GGA-PBEsol predicts that a neutral vacant Ag site in rhombohedral AgRb5Sb2 (R-3m) (32-atom cell, from the pure elements) has an energy of formation of 1.1 eV.
r²SCAN predicts that a neutral Cu interstitial in K2Te5 (C2/m) (28-atom cell, K-rich) has an energy of formation of 0.5 eV.
r2SCAN+rVV10 predicts that a neutral B interstitial defect in tetragonal CaCo4LaP4 (P4/mmm) (40-atom cell, from the pure elements) (remark: doubtful: it includes the strain energy of another functional's geometry) has an energy of formation of 0.9 eV.
HSE gives a neutral Al-on-Sn antisite in Ti2AlSn (P4/mmm) (32-atom cell, from the pure elements) (remark: doubtful: it includes the strain energy of another functional's geometry) an energy of formation of -0.3 eV.
r²SCAN gives neutral antisite Ga on the P sublattice (next to 3 Ga and 1 In) in trigonal Ga4In2P3Sb3 (P3m1) (48-atom cell, from the pure elements) an energy of formation of 1.4 eV.
HSE06+D3(BJ) gives a neutral vacant Se site (site 2 of 3) in trigonal Mo2S3Se3W (P3m1) (36-atom cell, from the pure elements) (remark: doubtful: it includes the strain energy of another functional's geometry) an energy of formation of 3.5 eV.
GGA-PBEsol gives a neutral Au-on-In antisite in HfAu6In (C2/m) (32-atom cell, from the pure elements) an energy of formation of 0.6 eV.
r²SCAN predicts that neutral antisite In on the Ti sublattice in cubic InTi3 (Pm-3m) (32-atom cell, In-rich) has an energy of formation of -0.1 eV.
r²SCAN gives a neutral vacant As site (site 1 of 2) in orthorhombic ordered AlAs0.8Sb0.2 (Imm2) (30-atom cell, from the pure elements) an energy of formation of 4.4 eV.
GGA-PBEsol predicts that a neutral vacant Sc site in rhombohedral B2LuO6Sc (R-3) (40-atom cell, from the pure elements) has an energy of formation of 14.3 eV.
HSE gives neutral interstitial S in trigonal SSe2Sr3 (P-3m1) (24-atom cell, from the pure elements) an energy of formation of 1.4 eV.
GGA-PBEsol gives a neutral Pb-on-Ba antisite in BaPbO3 (Imma) (30-atom cell, from the pure elements) an energy of formation of 4.1 eV.
r²SCAN predicts that neutral antisite Al on the Nb sublattice (site 2 of 2) in orthorhombic AlNb2Ru6Ti3 (Pmm2) (24-atom cell, from the pure elements) has an energy of formation of -1.5 eV.
PET-OMat-S (machine-learned potential) predicts that a neutral C interstitial in LaAl2C2 (P-3m1) (30-atom cell, from the pure elements) has an energy of formation of 2.3 eV.
DFT-LDA predicts that a neutral Mg-on-La antisite in Mg2LaAg (F-43m) (64-atom cell, from the pure elements) (remark: doubtful: it includes the strain energy of another functional's geometry) has an energy of formation of 1.4 eV.
GGA-PBEsol gives neutral antisite Pd on the Cu sublattice in orthorhombic CuHf4Pd (Cmmm) (36-atom cell, from the pure elements) an energy of formation of -1.0 eV.